Computed values

Crystal  Space group  Theory  Result
Ba2Y(BO3)2Cl  P21/m  r2SCAN  rms displacement at 298 K (Ba, a) 0.095 Å; rms displacement at 298 K (Ba, b) 0.099 Å; rms displacement at 298 K (Ba, c) 0.101 Å; rms displacement at 298 K (Y, a) 0.069 Å; rms displacement at 298 K (Y, b) 0.067 Å; rms displacement at 298 K (Y, c) 0.082 Å
niobium phosphide  I41md  r2SCAN  rms displacement at 298 K (Nb, c) 0.052 Å; rms displacement at 298 K (Nb, perpendicular to c) 0.050 Å; rms displacement at 298 K (P, c) 0.060 Å; rms displacement at 298 K (P, perpendicular to c) 0.058 Å
barium carbonate  C2/c  r2SCAN  rms displacement at 298 K (Ba, a) 0.109 Å; rms displacement at 298 K (Ba, b) 0.100 Å; rms displacement at 298 K (Ba, c) 0.107 Å; rms displacement at 298 K (C, a) 0.108 Å; rms displacement at 298 K (C, b) 0.113 Å; rms displacement at 298 K (C, c) 0.112 Å
Bi4O7  P-1  r2SCAN  rms displacement at 298 K (Bi, a) 0.081 Å; rms displacement at 298 K (Bi, b) 0.091 Å; rms displacement at 298 K (Bi, c) 0.085 Å; rms displacement at 298 K (O, a) 0.114 Å; rms displacement at 298 K (O, b) 0.120 Å; rms displacement at 298 K (O, c) 0.104 Å
alpha-BaCu2Se2  -  r2SCAN  rms displacement at 298 K (Se, a) 0.100 Å; rms displacement at 298 K (Se, b) 0.092 Å; rms displacement at 298 K (Se, c) 0.089 Å
Ca2SiS4  Pnma  r2SCAN  rms displacement at 298 K (Ca, a) 0.121 Å; rms displacement at 298 K (Ca, b) 0.112 Å; rms displacement at 298 K (Ca, c) 0.111 Å; rms displacement at 298 K (Si, a) 0.100 Å; rms displacement at 298 K (Si, b) 0.098 Å; rms displacement at 298 K (Si, c) 0.084 Å
NiMnTi2O6  R3  r2SCAN+U  rms displacement at 298 K (Ni, c) 0.068 Å; rms displacement at 298 K (Ni, perpendicular to c) 0.066 Å; rms displacement at 298 K (Mn, c) 0.077 Å; rms displacement at 298 K (Mn, perpendicular to c) 0.073 Å; rms displacement at 298 K (Ti, c) 0.064 Å; rms displacement at 298 K (Ti, perpendicular to c) 0.062 Å
rubidium hydroxide  Cmc21  r2SCAN  rms displacement at 298 K (H, a) 0.179 Å; rms displacement at 298 K (H, b) 0.189 Å; rms displacement at 298 K (H, c) 0.177 Å
Li2BaSiS4  I-42m  r2SCAN  rms displacement at 298 K (S, c) 0.113 Å; rms displacement at 298 K (S, perpendicular to c) 0.103 Å
SrRuVO6  P3  r2SCAN  rms displacement at 298 K (O, c) 0.103 Å; rms displacement at 298 K (O, perpendicular to c) 0.094 Å
Cu2ZnGeSe2S2  Pmn21  r2SCAN  rms displacement at 298 K (Ge, a) 0.088 Å; rms displacement at 298 K (Ge, b) 0.088 Å; rms displacement at 298 K (Ge, c) 0.085 Å; rms displacement at 298 K (Se, a) 0.091 Å; rms displacement at 298 K (Se, b) 0.092 Å; rms displacement at 298 K (Se, c) 0.092 Å
TiMn2  P63/mmc  r2SCAN  rms displacement at 298 K (Ti, c) 0.066 Å; rms displacement at 298 K (Ti, perpendicular to c) 0.069 Å; rms displacement at 298 K (Mn, c) 0.073 Å; rms displacement at 298 K (Mn, perpendicular to c) 0.064 Å
BaZn2As2  P-3m1  r2SCAN  rms displacement at 298 K (Ba, c) 0.101 Å; rms displacement at 298 K (Ba, perpendicular to c) 0.094 Å; rms displacement at 298 K (Zn, c) 0.105 Å; rms displacement at 298 K (Zn, perpendicular to c) 0.110 Å; rms displacement at 298 K (As, c) 0.089 Å; rms displacement at 298 K (As, perpendicular to c) 0.089 Å
SrScIrO6  P312  r2SCAN  rms displacement at 298 K (Sr, c) 0.082 Å; rms displacement at 298 K (Sr, perpendicular to c) 0.103 Å; rms displacement at 298 K (Sc, c) 0.111 Å; rms displacement at 298 K (Sc, perpendicular to c) 0.082 Å; rms displacement at 298 K (Ir, c) 0.092 Å; rms displacement at 298 K (Ir, perpendicular to c) 0.070 Å
BaPd2As2  I4/mmm  r2SCAN  rms displacement at 298 K (Ba, c) 0.091 Å; rms displacement at 298 K (Ba, perpendicular to c) 0.087 Å; rms displacement at 298 K (Pd, c) 0.095 Å; rms displacement at 298 K (Pd, perpendicular to c) 0.098 Å; rms displacement at 298 K (As, c) 0.085 Å; rms displacement at 298 K (As, perpendicular to c) 0.091 Å
strontium magnesium pyrophosphate  P21/c  r2SCAN  rms displacement at 298 K (P, a) 0.072 Å; rms displacement at 298 K (P, b) 0.070 Å; rms displacement at 298 K (P, c) 0.071 Å; rms displacement at 298 K (O, a) 0.099 Å; rms displacement at 298 K (O, b) 0.092 Å; rms displacement at 298 K (O, c) 0.096 Å